Computed values

| Formula | System | Functional | Remark | Result |
|---|---|---|---|---|
| surface-bound AlH2F on aluminum-terminated RuAl(100) | - | r²SCAN+rVV10//rev-vdW-DF2 | the same calculation in rev-vdW-DF2 missed its lab check on binding energies | harmonic Gibbs free energy of adsorption at 10 Pa and 200 °C -1.32 eV; harmonic Gibbs free energy of adsorption at 10 Pa and 300 °C -1.05 eV; harmonic Gibbs free energy of adsorption at 10 Pa and 400 °C -0.79 eV |
| beta-Si3N4 (0001) surface, 6.0 NH2/nm² + 6.0 NH/nm² | reaction N-H* + AlMe2Cl → N-AlMeCl* + CH4 (first ligand exchange), cell cross-section 1.50 nm² parallel to the surface | rev-vdW-DF2//r²SCAN+rVV10 | not checked against measurements | adsorption energy prior to reaction, negative for binding -1.60 eV; reaction energy from separated reactants to separated products -1.31 eV; best-site reaction energy including product desorption, from separated reactants to separated products (best of the sites found) -1.98 eV; reaction energy ΔE, separated reactants → adsorbed products (before desorption) -1.44 eV; energy needed to release the adsorbed product into the gas phase 0.13 eV |
| free pair of neutral neon and phosphorus atoms | spin-polarized (unrestricted), lowest state found | scalar-relativistic r²SCAN | - | net number of unpaired spins at a separation of 0.1 Å 1; net number of unpaired spins at a separation of 0.125 Å 1; net number of unpaired spins at a separation of 0.15 Å 1; net number of unpaired spins at a separation of 0.2 Å 1; net number of unpaired spins at a separation of 0.25 Å 1; net number of unpaired spins at a separation of 0.3 Å 1 |
| clean ruthenium (0001) versus OH-terminated amorphous InGaZnO4 (6.9 OH/nm²) | initial uptake of bis(ethylcyclopentadienyl)ruthenium after the inhibitor (dimethylamino)trimethylsilane (100 Pa; a layer with a one-molecule gap in each cell wherever it stays), precursor partial pressure 10 Pa | transition-state theory on r²SCAN+rVV10 (no better than guessing on published processes) | this method missed its lab check on sticking probabilities; first steps on ideal surfaces, not a film's selectivity; one patch of a glass that a learned potential made; the slab has a lower form; this approach missed its lab check on selectivity; uptake on InGaZnO4 may be too low; uptake on Ru(0001) may be too high | log10 of the uptake selectivity for Ru(0001) over InGaZnO4 (ratio of rates) at 150 °C 46.1; log10 of the uptake selectivity for Ru(0001) over InGaZnO4 (ratio of rates) at 250 °C 38.4; log10 of the uptake selectivity for Ru(0001) over InGaZnO4 (ratio of rates) at 350 °C 33.1 |